First-principles data

HfZrTaN3 in C2/c, monoclinic; DFT (r2SCAN) (remark: doubtful: the cell and its end members may not have kept one structure); mixing enthalpy with respect to Immm Hf2TaN3 and Immm Zr2TaN3: -1.383 meV per atom